Simulation summary

Compound, Space group, Case, Method, Remark, Result
"HCHO* → CH2* + O* on Mo(110), 1.1 C6H5CH3 per nm² precoverage", -, 1.75 nm² cell, harmonic transition-state theory on RPBE//rev-vdW-DF2, any barrier to entering the layer is left out, "base-10 logarithm of the reaction probability per incident gas molecule at 300 °C, if not blocked by the layer 0.0"
F_O in amorphous In-Ga-Zn-O (In:Ga:Zn = 1:2:1), -, "at an O site originally bonded to Zn at 1.87 Å, Zn at 1.91 Å, In at 1.99 Å", DD-PBE0, a learned potential made the glass; not checked against measurements; one site in one model, "Fermi level, counted upwards from the conduction band minimum, at which the ion takes two electrons and parts into a neutral O vacancy and a distant ion (charge +1) -0.36 eV"
H interstitial in 3:1:2 (In:Al:Zn) amorphous In-Al-Zn oxide, -, mean over samples, HSE06, "a learned potential made the glass; not checked against measurements; the RPA puts such levels lower in energy; some of its traps are shallow in r2SCAN, and may ionise in a larger cell", "(+1/-1) charge transition level below the conduction band minimum, between the most stable site of each charge state -0.57 eV"
a-InGaZnO4 at a low density of 5.24 g/cm³, -, "O atom (bonded to 2 In and 1 Zn; 3.59 Å from the defect) at an O vacancy with one H 2.6 Å away (charge -1; as H on metal; the missing O was bonded to 2 In and 2 Zn; the metals nearest to the vacant site are In at 1.6 Å, In at 2.0 Å, Zn at 2.2 Å, Zn at 2.3 Å and Ga at 3.4 Å)", r2SCAN, "not checked against measurements; a learned potential made the glass; metals trap two of the electrons, and in HSE06 such forms are almost never as stable as charge +1; without the cell's charged background, about 0.2 eV higher per unit of positive charge; with the core hole its sign may differ", initial-state O 1s core-level binding energy shift relative to the O average in the defect-free film -1.05 eV; initial-state O 1s core-level binding energy shift relative to the same atom in the defect-free structure -0.30 eV
"Se-substituted In2O3 (Ia-3, 6.25% of the In sublattice, dopant concentration 1.9×10²¹ cm⁻³)", -, "periodic array of neutral dopants, site beside 6 O, at the undoped r2SCAN lattice, site symmetry 1, no spin-orbit coupling", TASK on r2SCAN geometries, "not checked against measurements; another form is close in energy, and other methods may prefer it", "Se p level center in the CB above the VBM 5.91 eV; bottom of the Se p level in the conduction band (above the valence band edge) 5.29 eV; highest energy of the Se p-derived level in the conduction band, above the VBM 6.73 eV; Se p level filling (conduction band) 0.0 %; share on Se of the Se p level in the conduction band 31 %"
wurtzite AlN, P63mc, "Re on Al's site, charge +4, atom: N with 1 Re at 1.83 Å and 3 Al at 2.07 to 2.08 Å, 1.8 Å from the defect", r2SCAN, -, ground-state Bader charge of N -1.67 e; Δq_Bader(N) relative to the pristine bulk 0.73 e
HfO2 on In2O3 (both amorphous), -, O atom (bonded to 3 In at 2.02 to 2.05 Å; 3.1 Å from the defect's centre; 3.0 Å into the amorphous In2O3 from the interface) at an In vacancy with added 3 H (charge +2; 3.5 Å into the amorphous In2O3 from the interface) in a stack, r2SCAN ΔSCF on HSE06 geometries, atoms' shifts narrowly missed their lab check; one small model of the interface; includes a wider rearrangement of the stack, O 1s core-level shift relative to the same atom in the defect-free structure -0.23 eV
In2O3 (amorphous), -, "O atom (neighbours In at 2.13 Å (which has 5 O), In at 2.13 Å (5 O), In at 2.26 Å (6 O), In at 2.27 Å (6 O)), defect-free, quenched sample 5", LAK ΔSCF on r2SCAN geometries, not checked against measurements; a learned potential made the glass, ΔEB(O 1s) with respect to the pristine-film O average 0.56 eV
amorphous SiO2 with 4.1 OH per nm², -, "reaction O-H* + O-Fe(iPr-amd)* → (O)2Fe* + HiPr-amd (later ligand exchange; following O-H* + Fe(iPr-amd)2 → O-Fe(iPr-amd)* + HiPr-amd; the grafted Fe is bonded to one O of the surface; iPr-amd = N,N'-diisopropylacetamidinato), 1.45 nm² cell", HSE06-D3(BJ)//r2SCAN+rVV10, not checked against measurements; one patch of a glass that a learned potential made, "ΔEr at the best site identified, products at infinite separation 1.32 eV"
reaction of SiHCl3 with CH3SH to form SiCl3SCH3 and H2 in the gas phase, -, -, ωB97M-V//ωB97X-D3(BJ), -, Eckart tunneling correction factor for the highest transition state at 100 °C 5; Eckart tunneling correction factor for the highest transition state at 200 °C 2.4; Eckart tunneling correction factor for the highest transition state at 300 °C 1.8; Eckart tunneling correction factor for the highest transition state at 400 °C 1.5
single interstitial Pt atom in a-Ru50Ti50, -, "relaxed from the largest voids, mean over sites", RPBE on r2SCAN geometries, not checked against measurements; a learned potential made the glass; the glass settled further at some sites, incorporation energy with respect to bulk Pt -0.92 eV
TaN, P-6m2, "cleavage through a sheet of interstitial C in the (10-10) plane, WC-type structure, 2.95 C per nm² or 1 per 4 primitive cells of the plane, neutral cell, cut between atomic planes 1.70 Å apart, with N outermost on one side and Ta on the other", RPBE on rescaled r2SCAN geometries, not checked against measurements; may be of another magnetic state, "change in unrelaxed cleavage energy per C atom with respect to the pristine crystal -2.79 eV; rigid-block cohesive strength estimated at the separation of maximum traction in r2SCAN 52.0 GPa; relative change in maximum cleavage stress with respect to the pristine crystal, estimated at the separation where the r²SCAN traction peaks -6.0 %"
the aqueous cleavage of the Si-Si bond of SiF3-SiH3 (a cluster model of silicon) by OH⁻ with N(CH3)4⁺, -, "3 further explicit waters, etchant at 1 mol/L, its parts already together, an alternative to the lowest path found, associative path", PBE0-D3(BJ)/SMD//B3LYP-D4, "this method missed its lab check; rough, as a constrained structure stands in for a saddle", largest free energy barrier at 25 °C measured from the reactants or any preceding minimum 75.5 kJ mol⁻¹
baddeleyite-type HfO2, -, "La_Hf-Zr_Hf complex, charge +1, spin 1, about C1 symmetry, nucleus: Zr with 7 O at 2.05 to 2.20 Å, part of the defect, 2.05 Å from the atom with the most spin", r2SCAN on HSE06 geometries, the isotropic part lacks core polarization; in a test radical the isotropic part was over 25% off the all-electron value, ⁹¹Zr anisotropic hyperfine coupling constant b (A∥ = a + 2b) -0.28 MHz
HF-induced splitting of Ge(OH)3-OGe(OH)3 (GeO2 model cluster) at its Ge–O bond under aqueous conditions, -, "no further explicit waters, etchant at 1 mol/L, associative path", PBE0-D3(BJ)/SMD//B3LYP-D4, this method missed its lab check, "complexation free energy at 25 °C (reactant complex minus separated reactants) -3.8 kJ mol⁻¹; ΔG‡(TS1) vs. separated reactants (Ge–F formation + H transfer, 25 °C) 57.3 kJ mol⁻¹; ΔG(INT) vs. separated reactants (adduct, 25 °C) -6.3 kJ mol⁻¹; free energy of the second transition state (Ge–O bond breaking and hydrogen transfer) with respect to the isolated reactants at 25 °C 59.5 kJ mol⁻¹; relative Gibbs energy of the post-reaction complex (25 °C, separated reactants as zero) -6.3 kJ mol⁻¹"
gaseous TMCTS, -, "name: 2,4,6,8-tetramethylcyclotetrasiloxane", G0W0@ωB97X-D3(BJ)//ωB97X-D3(BJ), -, "binding energy of occupied level 13, counted from the highest, with levels of like energy grouped 14.4 eV; binding energy of occupied level 14, counted from the highest, with levels of like energy grouped 14.8 eV; binding energy of occupied level 15, counted from the highest, with levels of like energy grouped 15.2 eV; binding energy of occupied level 16, counted from the highest, with levels of like energy grouped 15.6 eV; binding energy of occupied level 17, counted from the highest, with levels of like energy grouped 16.4 eV; binding energy of occupied level 18, counted from the highest, with levels of like energy grouped 18.3 eV"